1. TiHf2S4Se2, sheet: DFT-PBEsol electron affinity 5.5 eV
2. Ra2MgF6 (I4/mmm), (100) surface, 4.1 Å film: DFT-PBEsol electron affinity 1.7 eV
3. indium aluminum phosphide (In3Al2P5) (C2, monoclinic), (100) surface, 18.1 Å thick: DFT-r2SCAN electron affinity 4.1 eV
4. ruthenium thallium fluoride (RuTlF6) (R-3m, rhombohedral), (11-20) surface, 11.5 Å thick: DFT-PBEsol electron affinity 7.0 eV
5. Cs2Se, (010) film, about 10 Å thick: DFT-HSE06 electron affinity 0.9 eV
6. orthorhombic SnCd2O4, (010) surface, 9.9 Å thick: DFT-HSE06 electron affinity 4.5 eV
7. In2Ga2Se3Te (Pm), sheet, 3 layers: PBEsol+D3(BJ) (remark: doubtful) electron affinity 4.9 eV
8. TiGeO4 (C2/m, monoclinic), (110) surface, 3.5 Å thick: DFT-PBEsol electron affinity 4.8 eV
9. Y2Sc5N7 (C2/m), (001) surface, 14.3 Å film: DFT (LDA) electron affinity 4.0 eV
10. indium aluminum antimonide (InAl2Sb3) (C2, monoclinic), (100) surface, 6.7 Å thick: HSE12 electron affinity 4.5 eV
11. Si2GeSn (Ama2, orthorhombic), (100) surface, 8.0 Å layer with hydrogen surface passivation: DFT-r2SCAN electron affinity 3.5 eV
12. Al4GaAsSb4 (R3m, rhombohedral), (11-20) surface, 4.3 Å thick: DFT-r2SCAN electron affinity 3.7 eV